Simulation summary

DFT (r2SCAN) run on Ca6ZnAl [I4/mmm] finished: states at the Fermi level = 0.70 per eV per atom
DFT (r2SCAN) run on Sr2Ir2InSi [P4mm] finished: states at the Fermi level = 0.46 per eV per atom
DFT (r2SCAN) run on Ca6Cu2Al [Immm] finished: states at the Fermi level = 0.69 per eV per atom
DFT (r2SCAN) run on Ce3Pt3InSn2 [Amm2] finished: states at the Fermi level = 0.79 per eV per atom
DFT (r2SCAN) run on La12Ru6Sn [Im-3] finished: states at the Fermi level = 0.96 per eV per atom
DFT (r2SCAN) run on Ca2CuAu2 [Immm] finished: states at the Fermi level = 0.39 per eV per atom
DFT (r2SCAN) run on La2Pt4BiSb3 [P-4m2] finished: states at the Fermi level = 0.35 per eV per atom
DFT (r2SCAN) run on ErZnGa [P63mc] finished: states at the Fermi level = 0.12 per eV per atom
DFT (r2SCAN) run on NbNi2B4 [Immm] finished: states at the Fermi level = 0.39 per eV per atom
r2SCAN+rVV10 run on LaYBi [I4/mmm] finished: states at the Fermi level = 0.77 per eV per atom
DFT (r2SCAN) run on TbMn2Ge2 [I4/mmm] finished: states at the Fermi level = 0.49 per eV per atom
DFT (r2SCAN) run on Ca2IrGa6 [C2/m] finished: states at the Fermi level = 0.25 per eV per atom
DFT (r2SCAN) run on NiAgSb2 [P-3m1] finished: states at the Fermi level = 0.32 per eV per atom
r2SCAN+rVV10 run on PtRhTe2 [R3m] finished: states at the Fermi level = 0.54 per eV per atom
DFT (r2SCAN) run on Zr2Pd2CuAuIn2 [P-4m2] finished: states at the Fermi level = 0.39 per eV per atom
DFT (r2SCAN) run on SrMg3Pt [P21/m] finished: states at the Fermi level = 0.43 per eV per atom
r2SCAN+rVV10 run on CaSbAs [Cmcm] finished: states at the Fermi level = 0.32 per eV per atom
DFT (r2SCAN) run on TiNbAu [P21/m] finished: states at the Fermi level = 0.80 per eV per atom
DFT (r2SCAN) run on Nb3Ni4Ge4 [Immm] finished: states at the Fermi level = 0.83 per eV per atom
DFT (r2SCAN) run on LaMgIrGe2 [I-4m2] finished: states at the Fermi level = 0.37 per eV per atom
DFT (r2SCAN) run on La3Fe4Al2 [C2/m] finished: states at the Fermi level = 0.68 per eV per atom
DFT (r2SCAN) run on Pd3Au2In4 [C2/m] finished: states at the Fermi level = 0.28 per eV per atom
DFT (r2SCAN) run on Ti2Pd4Pt [C2/m] finished: states at the Fermi level = 0.43 per eV per atom
DFT (r2SCAN) run on HfNiPd2 [P4/mmm] finished: states at the Fermi level = 0.13 per eV per atom